First-principles data

K2Mg2AsP (P4mm), C on As's site by r2SCAN+rVV10 with HSE06 band edges -> donor level (0/+) above Ev 0.23 eV, donor ionization energy (0/+) 2.04 eV, acceptor ionization energy (-/0) 1.18 eV, acceptor level (-/0) below Ec 1.09 eV